Calculated properties

Calculations on InPtHfLi (F-43m) with GGA-PBE yield a calculated energy gap of 1.0 eV.
With G₀W₀@r2SCAN, we obtain for Sr$_2$BN$_2$Cl (Pnma) (gap: G0W0, wavelength: 589, thickness: 500) a one-shot GW gap E$_g$ to which the spectrum is adjusted of 4.72 eV.
With r²SCAN, we obtain for LiNdS2 (Pm) a density ρ of 3.92 g/cc and an energy above the convex hull of competing phases of 74 meV/atom.
Calculations on cobalt dioxide (I-42d) with r²SCAN yield a net magnetization of 0.0 μB per atom.
When PCl5 (tetragonal, P4/n) is measured, the density is 2.11 g/cm³ (X-ray density, X-ray diffraction). Calculations on phosphorus pentachloride (C2/m) with r2SCAN+D4 yield a density ρ of 2.28 g/cc and an energy above the convex hull of competing phases of -81 meV/atom.
Calculations on lithium tungstate (C2/c) with r²SCAN yield a density ρ of 4.42 g/cc, an energy above the convex hull of competing phases of 43 meV/atom and an E$_{coh}$ per atom of 5.59 eV atom⁻¹.
Calculations on WCoLaNaO$_6$ (P2$_1$) with r2SCAN+U yield an E$_{form}$ of -2.5 eV atom⁻¹.
With r²SCAN, we obtain for CoCs$_2$O$_3$ (C2/m) a density ρ of 4.72 g/cc, an energy above the convex hull of competing phases of 33 meV/atom and an E$_{coh}$ per atom of 3.87 eV atom⁻¹.
With r2SCAN+rVV10, we obtain for Na3PS4 (P-43m) an E$_{form}$ of -1.0 eV atom⁻¹.
Calculations on MnTcBr6 (P312) with r2SCAN with spin-orbit coupling in second variation yield a MAE per unit volume K from r2SCAN of 0.20 MJ/m³, a magnetic anisotropy energy (MAE) per magnetic atom calculated with the r²SCAN functional of 0.150 meV and a μ$_{orb}$ of the most magnetic atom (r2SCAN) of 0.009 Bohr magnetons.
With r²SCAN, we obtain for Cu2Be7Te8 (Pm) a calculated energy gap of 1.2 eV.
With DD-r2SCANH with spin-orbit coupling, we obtain for rubidium tetrafluoroaurate (I4/mcm) a calculated energy gap of 8.3 eV.
With GGA-PBE, we obtain for CrW$_2$B$_6$ (Cmcm) (treated as non-magnetic) a density ρ of 9.75 g/cc, an E$_{coh}$ per atom of 6.80 eV atom⁻¹ and a total density of states (TDOS) at E$_F$ of 0.12 per eV per atom.
With r2SCAN+rVV10, we obtain for cesium arsenide (P6$_3$/m) a calculated energy gap of 0.0 eV.
Calculations on BeNiSi (F-43m) with r²SCAN yield a density ρ of 4.50 g/cc, an energy above the convex hull of competing phases of 157 meV/atom, an E$_{coh}$ per atom of 4.62 eV atom⁻¹ and a total density of states (TDOS) at E$_F$ of 0.38 per eV per atom.
Calculations on MgCd4TeSe4 (I-4) with r²SCAN yield a density ρ of 5.18 g/cc and an energy above the convex hull of competing phases of 10 meV/atom.